Calculated properties

Crystal & System & Theory & Result \\
\hline
second transition state in the aqueous cleavage of the Si-C bond of Si(OH)2F-CH2SiH3 (a cluster model of SiC or SiCO) by water (helped by NH3) & 3 further explicit waters, etchant at 1 mol/L, associative path; at this point: Si-C breaks and H transfer & B3LYP-D4/C-PCM & Si-C distance (bond to the leaving group) 2.809 Å; magnitude of the imaginary frequency 301 cm-1 \\
transition state of the gas-phase protolysis SiI(CH3)2(N(CH3)2) + HI → SiI2(CH3)(N(CH3)2) + CH4 & reaction path with 2S+1 = 1 & ωB97X-D3(BJ) & Si-C distance (breaking bond) 2.22 Å; Si-C Mayer bond order (breaking bond) 0.52; H-I distance (breaking bond) 2.26 Å; H-I Mayer bond order (breaking bond) 0.37; Si-I distance (forming bond) 3.50 Å; Si-I Mayer bond order (forming bond) 0.14 \\